Simulation summary

We ran DD-RSH-CAM on Br6 Pb2 Sn1 (R-3m) and found that its calculated widest gap near the Fermi level is 3.403 eV and its calculated gap between filled and empty levels is 3.403 eV.

When Pt substituting for Ru in Ru2GaB (C2/c) (1 in 12) is calculated with r2SCAN, the lattice constant a is 2.960 Å, the lattice constant b is 10.91 Å, the lattice constant c is 5.896 Å, the mean distance from the doped site to its 3 nearest neighbours is 2.271 Å and the change in volume per atom is 0.803 %.

When Ta3Ag2 (Fmmm) is calculated with PBEsol (remark: doubtful: it relaxed to a cell whose proportions differ from the given one's by over 8%), the volume is 17.2 Å³/atom.

When the Ca2 O6 Pb1 Sn1 (0 1 0) surface (P2_1/c) (11.6 Å thick) is calculated with HSE06, the surface energy is 1.17 J/m2.

When a Sn-on-Sb substitution in Ca4 In1 Sb1 (P4/mmm) (1 out of 4) is calculated with r2SCAN, the substitution energy is 1.16 eV.

We ran SevenNet-l3i5 (machine-learned potential) on a Rh-on-Co substitution in B2 Co1 Nb1 (Pnma) (1 out of 8) and found that its substitution energy is 0.78 eV.

We ran LDA on Cs3 I5 Rb2 (C2/m) (remark: doubtful: it includes the strain energy of another functional's geometry) and found that its formation energy is -1.82 eV/atom.

We ran PBEsol on Ba3Ta2TiO9 (P-3m1) and found that its volume is 13.2 Å³/atom.

We ran r²SCAN+D3(BJ) on the Al1 Ga2 Sr1 (0 1 0) surface (Pnma) (10.4 Å thick) and found that its surface energy is 1.13 J/m2.

When an Y-on-Ru substitution in CsCl-type TiRu (1 out of 16) is calculated with SevenNet-0 (machine-learned potential), the substitution energy is 2.78 eV.

We ran HSEsol on Ba1 Ga2 Ni3 (P-1) and found that its density of states within about 0.4 eV of the Fermi level is 0.440 states/eV per atom.

We ran HSE06 on the La1 Ni2 Si2 (1 0 0) surface (P4/nmm) (4.0 Å thick) (remark: doubtful: it includes the strain energy of another functional's geometry) and found that its surface energy is 1.44 J/m2.

We ran EAM (force field) on TiCu3 (Pmmn) and found that its volume is 13.3 Å³/atom.

When the (110) surface of SnTe3 (P4/mmm) (18.9 Å film) is calculated with PBEsol (remark: doubtful), the work function is 4.39 eV.

We ran optB88-vdW on Nb2Mo3S7Se3 (Cm) and found that its density of states within about 0.4 eV of the Fermi level is 0.276 states/eV per atom.

When the B2 Ni5 Zr1 (1 0 0) surface (Immm) (8.4 Å thick) is calculated with r²SCAN+SOC (remark: doubtful: it includes the strain energy of another functional's geometry), the surface energy is 2.64 J/m2.

When Fe1 Ta3 (Pm-3n) is calculated with HISS, the volume is 15.8 Å³/atom.

When the (1 0 0) surface plane of antimony oxysulfide (Sb2OS2) (Cmc2_1) (3.9 Å thick) is calculated with rVV10 (remark: doubtful: the cells may differ in a second way, such as a distortion that only some of them made, so their differences needn't come from the stated change), the ionization energy is 5.56 eV.

Experiment gives Cu2 Mg1 (Fd-3m) a band gap of 0 eV (metallic, no gap). When Cu2 Mg1 (P6_3/mmc) is calculated with HSE06, the calculated band gap is 0.00 eV.

When B35 iron monogermanide is calculated with PET-OMat-S (machine-learned potential), the formation energy is -0.14 eV/atom.

We ran r2SCAN on an atomically thin sheet of Bi1 S1 Sb1 Te2 and found that its electron affinity is 4.35 eV.

When the (11-20) surface of UPt (R-3m) (8.5 Å film) is calculated with LDA, the density of states within about 0.2 eV of the Fermi level is 2.517 states/eV per atom, the spin polarisation near the Fermi level is 14.81 % and the largest spin moment on one atom is 1.341 μB.

When Ca1 Ga2 O7 P2 (R32) is calculated with DD-r²SCANH, the calculated band gap is 6.54 eV.

We ran PBEsol on a neutral Al interstitial in Al4 Ca2 Ir1 Pt3 (P-4m2) (vs. pure elements, 30 atoms/cell) and found that its formation energy is 1.94 eV.